Computed values

| crystal | system | theory | energy cost of deforming the surface to its adsorbed geometry [eV] | adsorbate distortion energy [eV] | interaction energy between the deformed adsorbate and the deformed surface [eV] | ΔE_c,nl on adsorption (nonlocal dispersion term) [eV] | change in vibrational zero-point energy (ZPE) due to adsorption [eV] | ω_max of the adsorbate (harmonic) [cm^-1] |
|---|---|---|---|---|---|---|---|---|
| CH4 on 4H-polytype SiC(0001) whose top Si atoms each carry one H | molecular adsorption, coverage 1.02 nm⁻² | r2SCAN+rVV10 | 0.00 | 0.00 | -0.09 | -0.07 | 0.02 | 3146 |